{"compound": "the reaction CH2CH* + O* → CH2C* + OH* on Ru(10-15)", "method": "harmonic transition-state theory on r²SCAN+rVV10//rev-vdW-DF2", "remark": "the same calculation in rev-vdW-DF2 missed its lab check on barriers", "log10 of the forward rate constant in s⁻¹ at 200 °C, per site at unit coverages": -2.4, "log10 of the forward rate constant in s⁻¹ at 300 °C, per site at unit coverages": 0.4, "log10 of the forward rate constant in s⁻¹ at 400 °C, per site at unit coverages": 2.3, "300 °C reverse rate constant per site at unit coverages, log10(k/s⁻¹)": -2.0}
{"compound": "the reaction chain-C6* → CCCCC* + C* on Mo(110)", "system": "chain-C6: a chain of bare carbon atoms", "method": "harmonic transition-state theory on r²SCAN+rVV10//rev-vdW-DF2", "remark": "the same calculation in rev-vdW-DF2 missed its lab check on barriers", "log10(k1/s⁻¹), forward step, T = 200 °C": -3.2, "log10(k1/s⁻¹), forward step, T = 300 °C": -0.3, "log10(k1/s⁻¹), forward step, T = 400 °C": 1.8, "300 °C reverse rate constant per site at unit coverages, log10(k/s⁻¹)": -1.3}
{"compound": "dissociation of adsorbed EtCpH into adsorbed EtCp and H on Rh(211)", "system": "EtCpH: 1-ethylcyclopentadiene", "method": "harmonic transition-state theory on r²SCAN+rVV10//rev-vdW-DF2", "remark": "the same calculation in rev-vdW-DF2 missed its lab check on barriers; the slab's lower magnetic state isn't used", "log10(k1/s⁻¹), forward step, T = 200 °C": 8.3, "log10(k1/s⁻¹), forward step, T = 300 °C": 9.2, "log10(k1/s⁻¹), forward step, T = 400 °C": 9.8, "300 °C reverse rate constant per site at unit coverages, log10(k/s⁻¹)": 4.5, "log10 of the reactive sticking coefficient at 300 °C": 0.0}
{"compound": "reaction Ir(acac)(CO)2* + O* → Ir(CH3C(O)CC(CH3)O)(CO)2* + OH* on Ir(111)", "system": "acac: acetylacetonate", "method": "harmonic transition-state theory on optB88-vdW//rev-vdW-DF2", "remark": "the same calculation in rev-vdW-DF2 missed its lab check on barriers", "log10 of the forward rate constant in s⁻¹ at 200 °C, per site at unit coverages": -3.9, "log10 of the forward rate constant in s⁻¹ at 300 °C, per site at unit coverages": -1.1, "log10 of the forward rate constant in s⁻¹ at 400 °C, per site at unit coverages": 0.8, "300 °C reverse rate constant per site at unit coverages, log10(k/s⁻¹)": 1.4}
{"compound": "*COOH → *CO₂ + *H on Mo₃Si(110) (Si-terminated)", "method": "harmonic transition-state theory on RPBE//rev-vdW-DF2", "log10(k1/s⁻¹), forward step, T = 200 °C": 2.3, "log10(k1/s⁻¹), forward step, T = 300 °C": 4.1, "log10(k1/s⁻¹), forward step, T = 400 °C": 5.3, "300 °C reverse rate constant per site at unit coverages, log10(k/s⁻¹)": 6.6}